| Formula | Symmetry | System | Theory | Remark | Result |
|---|---|---|---|---|---|
| barium magnesium bismuth antimonide Ba2MgBiSb | Cmc2_1 | O substitutional on Bi | r²SCAN+rVV10 with HSE06 band edges | - | ZPL (h⁺ capture at q = 0) 0.89 eV; relaxation energy E_rel (hole capture, initial charge 0) 0.33 eV; average phonon energy ⟨ħω⟩ for hole trapping at a defect of charge 0 26 meV; lower limit on the Huang–Rhys factor for hole capture by a center of charge 0 13.0; classical barrier height Eb for nonradiative h⁺ capture at q = 0 0.23 eV; emission maximum assuming radiative hole capture by a center of charge 0 0.55 eV |
| Sr0.754Ca0.246O | Fm-3m | random mixed crystal | DFT (r2SCAN) | - | V/N 16.4 Å3/atom |
| clausthalite (PbSe) | - | vacancy on the Se sublattice | r²SCAN+rVV10 with HSE06 band edges | further charges may be stable | unpaired electron count at charge +2 0.00; unpaired electron count at charge +1 1; unpaired electron count at charge 0 0.00 |
| InSiTe3(10-13) | P-31m | Te-terminated, with Te, SiTe, In, Te and Te beneath, from the bulk band edges | r²SCAN+rVV10 | - | EA 4.72 eV |
| intermetallic Pd2ZrGa | Fm-3m | neutral vacancy on the Ga sublattice, Ga-rich conditions | DFT (r2SCAN) | Another defect let the crystal relax to a form that is 8 meV per atom lower, so the crystal may be unstable, though in a metal so small a gain may come from the sampling of k-points | defect formation enthalpy ΔHf 2.30 eV |
| AgGa0.875In0.125Se2 | I-42d | random mixed crystal | r²SCAN+rVV10 | - | average In–Se bond length 2.58 angstrom; average Ga–Se bond length 2.41 angstrom |
| Nb1.5Zr1.5Zn3N | Fd-3m | random mixed crystal | DFT (r2SCAN) | - | alloy mixing energy E_mix 5.6 meV/atom; regular-solution interaction parameter 0.053 eV per shared site; density 7.72 g/cm^3; departure of the cell volume from Vegard's law (positive if larger) 0.5 % |
| magnesium zinc sulfide MgZnS2 | Pmc2_1 | small electron polaron | DFT (r2SCAN) | no self-trapped carrier was found | trapping energy 0.00 eV |